PBEsol gives Hg7Se6Te (R3m, #160) (at 0.5 GPa) a volume of 29.3 Å³ per atom. HSE06 predicts that In2Ga2BNP4 (Cm, #8) has a volume of 18.2 Å³ per atom.